With RPBE//rev-vdW-DF2, we obtain for CH₃CHCHC* → CH₂CHCHC* + H* on Ir(211) (remark: not checked against measurements) a reaction energy (each species adsorbed separately) of -0.41 eV.
Calculations on SiI₂CH₂CHCH₂* → CH₂CHCH₂* + SiI₂* on Si-terminated PtSi(011) (lattice parameters b < a < c) with optB88-vdW//rev-vdW-DF2 (remark: not checked against measurements) yield a reaction energy (each species adsorbed separately) of 0.38 eV.
With r2SCAN+rVV10//rev-vdW-DF2, we obtain for Ru(CH₃C(CH₂)CC(CH₂)CH₃)* → Ru* + CH₃C(CH₂)CC(CH₂)CH₃* on Ru(101̄1) (remark: this method puts whole depositions too far uphill) a reaction energy (each species adsorbed separately) of -0.23 eV.
With rev-vdW-DF2//r2SCAN+rVV10, we obtain for the reaction O-H* + MoOCl4 → O-MoCl4(OH)* on α-cristobalite SiO2(101) with 4.9 single silanols per nm² (1.63 nm² cell) (remark: not checked against measurements) a reaction energy (from the separated reactants to the adsorbed products) of -0.30 eV.